DFT results

With LDA, we obtain for neutral antisite yttrium on the magnesium sublattice (4-fold site) in Cu2YMg4 in R-3m, no. 166 (simulation box of 28 atoms) a density of states within about 0.4 eV of the Fermi level of 0.477 states/eV per atom.
Calculations on Zn2Sn2P2BiSb in P1, no. 1 with rMS-RPBEl yield a volume of 28 Å³ per atom.
Calculations on a film with its surfaces parallel to the (001) planes of Ni4Rh3 (slab thickness ca. 12 Å, Miller indices {100} in the underlying cubic lattice, Ru substitution at the outermost Rh positions) with r²SCAN (remark: doubtful) yield a work function of 5.1 eV.
With vdW-DF-cx, we obtain for a sheet of MoReS3Te in Pmn21 (1 layer) (remark: doubtful: the differences between the cells may be largely numerical noise or rounding) a density of states within about 0.2 eV of the Fermi level of 0.670 states/eV per atom.
With HSE, we obtain for the (010) surface of Pt3Ni2Al in Cmmm (5.8 Å film) (remark: doubtful: the cells may be in different spin or electronic states, so their differences needn't come from the stated change) a net moment of 0.5 μB per atom.
Calculations on the Ni5Mg(010) surface in Cmmm, no. 65 (slab thickness = 10.7 Å) with SOGGA yield a density of states within about 0.2 eV of the Fermi level of 1.423 states/eV per atom, a spin polarisation near the Fermi level of -70.78 % and a largest spin moment on one atom of 0.584 μB.
With GGA-PBEsol, we obtain for a neutral In vacancy (site 1 of 3) in Au4In5Sn3 in Fmm2 (24-atom cell, from the pure elements) a defect formation energy of 0.9 eV.
With HSE, we obtain for the (100) surface of LaRh2B2N in I4/mmm (5.8 Å film) (remark: doubtful: this k-mesh is coarse for a metal) a work function of 3.6 eV.
Calculations on an yttrium-on-gadolinium substitution in AgGdMg in P31m, no. 157 (substitution level 1/9) with HSE (remark: not the ground state) yield a density of states within about 0.4 eV of the Fermi level of 0.622 states/eV per atom, a spin polarisation near the Fermi level of 5.11 %, a net spin moment of the cell of 64.38 μB and a largest spin moment on one atom of 7.387 μB.
With r2SCAN+SOC, we obtain for Al2La2Ge in Cmcm, no. 63 a density of states within about 0.2 eV of the Fermi level of 0.702 states/eV per atom.
With HSE12, we obtain for the Ga5P4Sb(010) surface in Cm, no. 8 (slab thickness = 5.9 Å) an ionization potential of 5.8 eV.
Calculations on the Pt3RhV2(110) surface in Pmm2, no. 25 (slab thickness = 8.7 Å) with WC yield a work function of 5.0 eV.